Calculated properties

| Compound | Symmetry | Case | Theory | Result |
|---|---|---|---|---|
| ZnPt3Ba2Si4 | P-4m2, No. 115 | neutral boron in an interstitial position, calculated in a cell of 30 atoms | HSE12s | density of states within about 0.4 eV of the Fermi energy 0.357 states/eV per atom |
| Sc3Fe8Ga | R3m | Pt substituting for Fe (site 2 of 4), 12.5% Pt | BLYP | density of states within about 0.4 eV of the Fermi energy 0.844 states/eV per atom; spin polarization near the Fermi level -20.23 %; net magnetic moment of the simulation cell (spin only) 11.13 μ_B; largest single-site spin moment (m_max) 1.738 μ_B |
| infinite-layer CuCaO2 | - | tungsten atom occupying a calcium lattice site, doped with 12.5% tungsten | HSE06 hybrid DFT | density of states within about 0.4 eV of the Fermi energy 0.209 states/eV per atom |
| D88 Zr5Si3 | - | cobalt atom occupying a silicon lattice site, sublattice concentration 1/12 | DFT-LDA | density of states within about 0.4 eV of the Fermi energy 0.685 states/eV per atom |
| V3GaC2 | P63/mmc | - | HSEsol | density of states within about 0.4 eV of the Fermi energy 0.383 states/eV per atom |
| Al3Pt2 | P-3m1, No. 164 | sodium atom occupying an aluminum lattice site (6-fold site), sublattice concentration 1/18 | r2SCAN meta-GGA | density of states within about 0.4 eV of the Fermi energy 0.200 states/eV per atom |
| Si2C | Cm, No. 8 | nitrogen atom occupying a carbon lattice site (site 3 of 4), doped with 25% nitrogen | GFN1-xTB (tight binding) | density of states within about 0.4 eV of the Fermi energy 0.207 states/eV per atom |
| CrMgO3 | R-3, No. 148 | bismuth atom occupying a chromium lattice site, sublattice concentration 1/8 | HSE06 hybrid DFT | density of states within about 0.4 eV of the Fermi energy 0.000 states/eV per atom; net magnetic moment of the simulation cell (spin only) 15 μ_B; largest single-site spin moment (m_max) 2.563 μ_B |